Calculated properties

Task: estimate the r2SCAN with a full core hole result for an O atom (neighbours Ga at 1.90 Å (which has 5 O), In at 2.04 Å (6 O), In at 2.07 Å (5 O); 3.62 Å from the defect) at an O vacancy (charge 0; the missing O was bonded to 1 In and 2 Ga; nearest metals Ga at 1.4 Å, Ga at 2.0 Å, In at 2.1 Å, Ga at 3.4 Å and Ga at 3.4 Å) in In-Ga-O in the amorphous phase (In:Ga at. ratio 1:2) (spectral broadening 1 eV, measured ZnO peak used as the energy calibration standard) (remark: not checked against measurements; a learned potential made the glass).
Answer: peak cross-section of the O K-edge absorption (1st of 2 peaks) 0.74 Mb and peak cross-section of the O K-edge absorption (2nd of 2 peaks) 1.14 Mb

Task: estimate the LAK on r2SCAN geometries result for a hydroxyl's H at an O vacancy holding two H (charge +2) in In-Zn-O in the amorphous phase (In:Zn at. ratio 1:1) (remark: such values missed their lab check, which had only other elements; a learned potential made the glass; some sites aren't minima in HSE06; some sites include a lasting rearrangement of the glass).
Answer: size of the quadrupole coupling C_Q of ²H (mean over 7 sites) 0.203 MHz, size of the quadrupole coupling C_Q of ²H (lowest of 7 sites) 0.163 MHz, size of the quadrupole coupling C_Q of ²H (highest of 7 sites) 0.263 MHz and scatter (1σ) of the size of the quadrupole coupling C_Q of ²H (over 7 sites) 0.041 MHz

Q: What does LAK on r2SCAN geometries give for a Ga atom (bonded to 5 O; to 4 O without the defect; 3.76 Å from the defect) at an O vacancy (charge 0; the missing O was bonded to 3 Ga; nearest metals Ga at 1.4 Å, Ga at 1.7 Å, Ga at 2.1 Å, Ga at 3.1 Å and Ga at 3.6 Å) in In-Ga-O in the amorphous phase (In:Ga at. ratio 1:5) (remark: such values missed their lab check; a learned potential made the glass)?
A: The quadrupole coupling C_Q of ⁷¹Ga is -16.4 MHz.

Task: estimate the binary-encounter-Bethe (BEB) theory on G0W0 levels//ωB97X-D3(BJ) result for gaseous Ir(OH)2 (name: dihydroxoiridium) (remark: not checked against measurements; a ground state's spin is unsure; spin-contaminated).
Answer: electron-impact ionization rate coefficient (Maxwellian electrons, kT = 2 eV) 4.8e-16 m³/s, electron-impact ionization rate coefficient (Maxwellian electrons, kT = 3 eV) 3.3e-15 m³/s, electron-impact ionization rate coefficient (Maxwellian electrons, kT = 5 eV) 1.8e-14 m³/s and electron-impact ionization rate coefficient (Maxwellian electrons, kT = 10 eV) 8.3e-14 m³/s

Task: estimate the binary-encounter-Bethe (BEB) theory on Hartree-Fock orbitals with an ωB97M-V threshold result for gaseous SiMe(OMe)3 (name: trimethoxy(methyl)silane) (remark: this method missed its lab check).
Answer: peak total electron-impact ionization cross section 17.8 Å²

Task: estimate the DFT-PBEsol result for P at the coincidence boundary between Cu (111) and hexagonal wurtzite AlN (000-1) terminated by N (interfacial solute density of one atom per 0.72 nm², 13:9 surface cells in coincidence at 13.9°, AlN side strained by -2.2% and -2.2%) (remark: not checked against measurements; an idealized interface, with no sites tried inside the AlN; the cell's two interfaces act on each other across the thin layer).
Answer: segregation energy from a substitutional site in bulk Cu (negative if bound) (most stable site) -0.49 eV

Task: estimate the rev-vdW-DF2 result for the band of the Si-O stretch of OH bonded to Si (mixed with the bend of OH bonded to Si; motion of the slab's own bonds; the higher in wavenumber of 2 such; one mode per cell) at the reacting site before the step O-H* + O-Hf(NEtMe)3* → (O)2Hf(NEtMe)2* + HNEtMe (earlier: Hf(NEtMe)4 binds at O-H and loses NEtMe as HNEtMe) on amorphous SiO2 surface model (OH coverage = 4.1 nm⁻²) (cell area 1.5 nm²) (remark: such values missed their lab check in r2SCAN+rVV10; one small patch, and a learned potential made the glass).
Answer: harmonic wavenumber 935 cm-1

Q: What does rev-vdW-DF2//r2SCAN+rVV10 give for the ligand transfer F* + HBr → Br* + HF, which hands Br to the added Zr atom (originally bonded to 6 F) on β-ZrF4(100) with one added ZrF4 unit (1.54 nm² cell) (remark: not checked against measurements)?
A: The energy of the most strongly bound state found (relative to the separated reactants) is -0.46 eV and the reaction energy (from the most strongly bound state found to the separated products) is 0.76 eV.

Q: What does r2SCAN+rVV10 give for Hf/1H-WSe2 free-standing monolayer with a four-Se vacancy cluster made of two adjacent empty columns (one Hf atom) (at the transition state for crossing the sheet)?
A: The deformation energy of the sheet is 4.21 eV.

Task: estimate the PBE0-D3(BJ)//ωB97X-D3(BJ) result for gaseous V(NtBu)I3 (name: (tert-butylimido)triiodovanadium) (remark: not checked against measurements; includes a large, rough spin-orbit shift; an electronic state is unsure).
Answer: vertical ionization energy 8.50 eV

Q: What does DFT-r2SCAN give for an O atom (bonded to 1 In, 1 Ga and 1 Zn; 2.82 Å from the defect) at an O vacancy holding one H (charge -1; as H on metal; the missing O was bonded to 1 In, 1 Ga and 2 Zn; nearest metals Zn at 1.9 Å, Zn at 2.0 Å, Ga at 2.0 Å, In at 2.2 Å and Zn at 2.8 Å) in non-crystalline In–Ga–Zn oxide with [In]:[Ga]:[Zn] = 1:3:6 (remark: not checked against measurements; a learned potential made the glass; it may ionize in a larger cell; metals trap two of the electrons, and in HSE06 such forms are almost never as stable as charge +1; without the cell's charged background, about 0.2 eV higher per unit of positive charge; with the core hole its sign may differ)?
A: The initial-state O 1s binding-energy shift (relative to its element's mean in the defect-free film) is -0.16 eV and the initial-state O 1s binding-energy shift (relative to the same atom without the defect) is -0.01 eV.

Task: estimate the PBE0-D3(BJ)//ωB97X-D3(BJ) result for the gas-phase dissociative electron attachment e⁻ + Ti(CH2Ph)Cl3 → TiCl3⁻ + CH2Ph (remark: not checked against measurements).
Answer: thermochemical threshold energy at 0 K -0.25 eV

Task: estimate the rev-vdW-DF2 result for the reaction Cu(P(CH3)3)(Cp)* → Cu(P(CH3)3)* + (Cp)* on Al-terminated θ-CuAl2(001) precovered with 2.7 CH3CH(CH2)CH3 per nm² (surface cell area 1.83 nm²) (remark: the saddle has no imaginary mode on a rigid slab; the surface itself rearranges; the layer rearranges into a higher form than its reference, and a lower one may exist; the search may have missed a lower arrangement of the layer).
Answer: Cu-C distance in the transition state (breaking bond) 2.86 Å, net Bader charge on the adsorbate in the transition state -2.12 e and zero-point correction to the forward barrier 0.00 eV

Q: What does r2SCAN+rVV10 give for an SnS-type monolayer of PbSnSSe (Sn and S above, Pb and Se below) (in a form with no polar shift, on the polar form's lattice) (remark: not checked against measurements)?
A: The energy relative to the polar form is 105.54 meV per 4-atom cell.

Task: estimate the r2SCAN ΔSCF on r2SCAN+rVV10 geometries result for a surface Si atom (bonded to 3 Si, and to Cl of the adsorbate; 0.5 Å below the adsorbate-free surface's top heavy atom) beside intact adsorbed MoO2Cl2 on bare Si(100), with buckled dimers (p(2×2)) (coverage 0.85 per nm²) (remark: its lab check passed, but had no case like this; at best metastable, as a reacted form is lower).
Answer: core-level Si 2p3/2 binding energy (from the vacuum level of the adsorbate-free surface, calibrated to one measured line) 105.21 eV, core-level Si 2p3/2 binding-energy shift (relative to the substrate's own line) 0.97 eV, initial-state part of the Si 2p3/2 shift (relative to the substrate's own line) 0.97 eV and final-state (screening) part of the Si 2p3/2 shift (relative to the substrate's own line) 0.00 eV

Q: What does r2SCAN+rVV10//rev-vdW-DF2 give for the reaction CH3CHCHC* → CH2CHCHC* + H* on Ir(100) (remark: not checked against measurements)?
A: The reaction energy (each species adsorbed separately) is -0.33 eV.

Task: estimate the PBEsol ΔSCF on r2SCAN geometries result for substitutional Ti on the La site in hexagonal La2O3 (#164) (charge -1, atom: O with 3 La at 2.26 to 2.36 Å, 3.3 Å from the defect) (remark: such values missed their lab check; the ground state's spin is unsure).
Answer: core-level O 1s binding-energy shift (relative to the same site in the perfect crystal) -0.56 eV and core-level O 1s binding-energy shift (relative to the mean over O's sites in the perfect crystal) -0.44 eV

Task: estimate the r2SCAN on HSE06 geometries result for Ba on Hf's site next to interstitial F in monoclinic HfO2 (P21/c) (charge 0, spin 1/2, about C1 symmetry, nucleus: Hf with 7 O at 2.05 to 2.19 Å, 2.08 Å from the atom with the most spin) (remark: a lower, rearranged state exists; the isotropic part lacks core polarization).
Answer: isotropic ¹⁷⁷Hf hyperfine coupling a -24.0 MHz and axial ¹⁷⁷Hf hyperfine coupling b (A∥ = a + 2b) 0.53 MHz

Q: What does HSE06-D3(BJ)//r2SCAN+rVV10 give for the reaction N2H4(g) + CH3* → N2H3* + CH4(g) (exchange with a surface group; the molecule's H atom bonds to the surface group's C atom, and the rest of the molecule stays on the surface) at a surface Ga atom on otherwise uncovered (10-10) surface of GaN (with an H-terminated N neighbour, 1.32 nm² supercell) (remark: not checked against measurements)?
A: The adsorption energy before reaction (negative if bound) is -2.11 eV, the reaction energy (from the separated reactants to the separated products) is -0.56 eV, the reaction energy (from the separated reactants to the adsorbed products, before desorption) is -0.86 eV and the desorption energy of the gaseous product is 0.30 eV.

Q: What does rev-vdW-DF2 give for the reaction cyclo[C(CHC)CHCHCHCH]* → cyclo[C(CC)CHCHCHCH]* + H* on Al/Ru-terminated RuAl(110) (remark: this method missed its lab check)?
A: The activation barrier from the adsorbed reactant is 0.75 eV.

Task: estimate the r2SCAN+rVV10 result for a top Sn atom (originally bonded to 5 O) carrying 3 acnac (the surface has 3 H on its O atoms; acnac = 4-iminopent-2-en-2-olate) on uncovered (110) surface of SnO2 in the rutile structure (1.29 nm² surface cell) (remark: a state may be metastable; crowded by its periodic images; sensitive to the slab's thickness).
Answer: Bader charge of the Sn atom 2.58 e, total Bader charge of the ligands -1.54 e, outward displacement of the Sn atom 3.55 Å, length of the Sn atom's shortest bond to the surface 2.01 Å and number of the Sn atom's remaining bonds to the surface 1

Task: estimate the DFT-HSE06 result for a complex of substitutional Zn on the In site and substitutional Sn on the In site in bixbyite In2O3 (charge +1, spin 1/2, on the In site with 6 O at a mean 2.19 Å and the In site with 6 O at a mean 2.19 Å, about C1 symmetry, nucleus: In with 6 O at 2.15 to 2.27 Å, 2.27 Å from the atom with the most spin) (remark: a lower, rearranged state exists; the isotropic part lacks core polarization).
Answer: principal ¹¹⁵In hyperfine value (smallest in size) -54.6 MHz, principal ¹¹⁵In hyperfine value (middle in size) -56.6 MHz and principal ¹¹⁵In hyperfine value (largest in size) -61.3 MHz

Q: What does r2SCAN on HSE06 geometries give for substitutional Rh on the Si site in 3C-SiC (#216) (3C polytype, charge 0, spin 1/2, about C3v symmetry, nucleus: C with 3 Si at 1.87 to 1.89 Å and 1 Rh at 1.99 Å, 1.99 Å from the atom with the most spin, mean of 3 alike) (remark: in a test radical the isotropic part was over 25% off the all-electron value)?
A: The isotropic ¹³C hyperfine coupling a is -0.74 MHz and the axial ¹³C hyperfine coupling b (A∥ = a + 2b) is 3.16 MHz.

Q: What does DFT-HSE06 give for Hf on Si's site next to a vacancy of N in beta-Si3N4 (P63/m) (charge 0, spin 1/2, on the N site with 3 Si at a mean 1.73 Å, about Cs symmetry, nucleus: N with 3 Si at 1.72 to 1.75 Å, 3.52 Å from the atom with the most spin, mean of 2 alike)?
A: The net p spin on the atom (in its PAW sphere) is 0.026 electrons.

Task: estimate the RPBE//r2SCAN+rVV10 result for the reaction Ga(C2H5)* + F* + Zn(C2H5)2(g) → Ga(C2H5)2* + ZnF(C2H5)(g) at a top Ga atom (originally bonded to 5 F) on GaF3 (amorphous) (1.39 nm² surface cell) (remark: not checked against measurements; a state may be metastable; one site of one small amorphous model).
Answer: reaction energy of the ligand's uptake 0.56 eV

Q: What does PBE0-D3(BJ)/SMD//B3LYP-D4 with 12 explicit outer waters give for the aqueous half-reaction [WOF2(OH)2]⁻ + H2O + H⁺ + e⁻ ⇌ [WF2(OH)3(H2O)]⁻ (remark: the method's mean absolute error on like measurements is 0.19 V)?
A: The standard reduction potential vs SHE is -1.02 V.

Task: estimate the r2SCAN on HSE06 geometries result for F on O's site next to Ge on Y's site in cubic Y2O3 (Ia-3) (charge -1, spin 1/2, on the Y site with 6 O at a mean 2.28 Å, about C1 symmetry, nucleus: O with 3 Y at 2.13 to 2.22 Å, 3.39 Å from the atom with the most spin).
Answer: quadrupole coupling eQVzz/h of ¹⁷O 1.40 MHz and net spin on the atom (in its Voronoi cell) 0.024 electrons

Q: What does r2SCAN ΔSCF give for a Ga atom (with a share of the trapped electrons; neighbours O at 1.83, 1.98 and 2.03 Å; nearest metal In at 2.71 Å; 1.55 Å from the defect) at an O vacancy (charge 0; the missing O was bonded to 1 In and 2 Ga; nearest metals In at 1.2 Å, Ga at 1.6 Å, Ga at 3.2 Å, Ga at 3.3 Å and Ga at 3.4 Å) in non-crystalline In–Ga–Zn oxide with [In]:[Ga]:[Zn] = 1:4:1 (remark: not checked against measurements; a learned potential made the glass; includes a lasting rearrangement of the glass)?
A: The core-level Ga 2p binding-energy shift (relative to its element's mean in the defect-free film) is -0.46 eV.

Q: What does harmonic transition-state theory on RPBE//rev-vdW-DF2 give for the reaction Rh(acac)(cod)* → Rh(cyclo[CCH2CH2CHCHCH2CH2CH])(acac)* + H* on Rh(211) precovered with 7.9 O per nm² (1.78 nm² cell, acac: acetylacetonate, cod: 1,5-cyclooctadiene) (remark: the surface itself rearranges; any barrier to entering the layer is left out; may be too fast, as any rise to the separated fragments isn't counted)?
A: The log10 of the reaction probability per collision from the gas (300 °C, if the layer doesn't block it) is -22.6.

Q: What does binary-encounter-Bethe (BEB) theory on G0W0 levels//ωB97X-D3(BJ) give for gaseous SiEt(NMe2)2 (name: bis(dimethylamido)(ethyl)silicon) (remark: not checked against measurements)?
A: The total electron-impact ionization cross section at 50 eV is 26.2 Å², the total electron-impact ionization cross section at 70 eV is 27.4 Å², the total electron-impact ionization cross section at 100 eV is 26.4 Å², the total electron-impact ionization cross section at 200 eV is 20.6 Å², the total electron-impact ionization cross section at 500 eV is 11.9 Å² and the total electron-impact ionization cross section at 1000 eV is 7.17 Å².

Q: What does optB88-vdW//rev-vdW-DF2 give for the reaction MoCp2Cl2* → Mo(cyclo[CCHCHCHCH])CpCl2* + H* on Mo(110) precovered with 11.4 H per nm² (surface cell area 1.75 nm²) (remark: the same calculation in rev-vdW-DF2 missed its lab check on clean surfaces' barriers; any barrier to entering the layer is left out)?
A: The energy of the transition state relative to the gas-phase reactant is -1.28 eV.

Q: What does HSE06 ΔSCF on r2SCAN+rVV10 geometries give for a surface Ga atom (bonded to 5 O; 4.4 Å below the adsorbate-free surface's top heavy atom) beside intact adsorbed Pt(MeCp)Me3 on am-InGaZnO4 with a surface OH concentration of 6.9 per nm² (surface coverage 0.86 nm⁻²) (remark: its lab check passed, but had no case like this; one small patch, and a learned potential made the glass; the surface is metastable, as it has a lower form; partly dissociated, with a bond stretched by over 18%; a bond of the surface opens)?
A: The core-level Ga 2p3/2 binding-energy shift (relative to the substrate's own line) is 0.35 eV.